[DFT-HSE06] zinc blende ZnTe, zinc-site ruthenium (RuZn) (remark: spin-orbit coupling matters here, and is left out; less sure for a partly filled d or f shell): transition level ε(+/0) measured from the VBM = 0.50 eV, transition level ε(+/0) measured down from the CBM = 1.82 eV, transition level ε(0/-) measured from the VBM = 1.02 eV, transition level ε(0/-) measured down from the CBM = 1.30 eV
[scalar-relativistic CCSD(T)] calcium–krypton neutral-atom pair in isolation, state: lowest found, energy reference: free atoms (remark: not checked against measurements; less sure, as one determinant describes the pair poorly): interatomic potential energy U(r) at r = 1.1 Å = 97.58 eV
[harmonic transition-state theory on r2SCAN+rVV10//rev-vdW-DF2] the reaction SiHCl* → SiCl* + H* on Mo(111) (remark: the same calculation in rev-vdW-DF2 missed its lab check on barriers; only an estimate, as no saddle converged; a reactant or product has no intact minimum): log10 kb (s⁻¹ per site, unit coverages) at 300 °C = 3.0
[ωB97M-V//r2SCAN+rVV10] AlCl₃ on Si-H- and NH-terminated β-Si₃N₄(0001) (6.0 and 6.0 per nm², respectively), 0.67 intact molecules per nm² (remark: not checked against measurements; counts from the monomer, though the vapour can be largely dimers): adsorption energy, defined as E(adsorbate/surface) − E(surface) − E(free adsorbate) = -1.66 eV